Simulation summary

According to r²SCAN, intermetallic Rh2AlGa (space group P-3m1) (superlattice with 3/3 periodicity) has a density of states N(E) averaged over approximately E_F ± 0.4 eV of 0.376 states/eV per atom.
According to DFT-LDA, SrInBi2 (space group P4/mmm) has a density of states N(E) averaged over approximately E_F ± 0.4 eV of 0.435 states/eV per atom.
At the PET-OMAD-S (machine-learned potential) level, AlGaTeSSe (space group Pc) (2 + 2 superlattice) shows a bulk modulus of 24 GPa.
At the LDA+SOC level, the cesium manganese bromide CsMnBr3 (space group P63/mmc) (remark: not the ground state) shows a net magnetization of 1.00 μ_B/atom.
According to r²SCAN, BaCuAs (space group Cmcm) has a mean atomic volume of 29.6 Å³/atom.
According to HSE, YBiO4 (space group C2/c) has a calculated band-gap energy of 2.50 eV.
At the GGA-PBEsol level, intermetallic FeIr3 (space group Pm-3m) (remark: not the ground state; doubtful) shows a density of states N(E) averaged over approximately E_F ± 0.4 eV of 1.155 states/eV per atom.
At the r²SCAN level, Sc4InGaS2 (space group P-3m1) (2 + 2 superlattice) shows a density of 4.397 g cm⁻³, a mean nearest-neighbor separation of 2.664 Å, a unit cell dimension a of 3.569 Å, a lattice parameter c of 29.33 Å, an average distance from In to its 6 nearest neighbors of 3.081 Å and an average distance from Ga to its 6 nearest neighbors of 2.873 Å.
According to HSE, intermetallic Nb2NiRu (space group P4/mmm) (superlattice with 1/1 periodicity) has a calculated band-gap energy of 0.00 eV.
At the r2SCAN+D3(BJ) level, a sheet of VSe2H (two layers, parallel, Se over Se) shows an adhesion energy between the two layers of 0.325 J m⁻².
According to MACE-MPA-0 (machine-learned potential), MnRh5 (space group Cmmm) has a G_VRH of 125.6 GPa, a Young's modulus (Voigt–Reuss–Hill average) of 320.0 GPa, a Poisson's ratio (Voigt–Reuss–Hill average) of 0.274, a longitudinal sound velocity v_l (polycrystalline) of 5.997 km s⁻¹, a polycrystalline transverse sound velocity of 3.347 km s⁻¹ and a Debye temperature from elastic constants of 459.7 K.
At the MS2 level, Nb2CoIrSi2 (space group P-4m2) (1 + 1 superlattice) shows a direction-averaged hole mass m_h (harmonic mean) of 0.320 m0.
According to r²SCAN, La2C2N4BrCl (space group P-1) (superlattice with 2/2 periodicity) has an enthalpy of formation of -1.47 eV/atom.
At the OFR2 level, A15 V3Ir (remark: doubtful: it includes the strain energy of another functional's geometry) shows an enthalpy of formation of -0.53 eV/atom.
At the r²SCAN level, Ca2Ni3CuSiGe (space group P3m1) (superlattice with 1/1 periodicity) shows an enthalpy of formation of -0.45 eV/atom.
According to r²SCAN, Sr2Pt6BC (space group P4mm) (superlattice with 1/1 periodicity) has a density of states N(E) averaged over approximately E_F ± 0.4 eV of 0.262 states/eV per atom.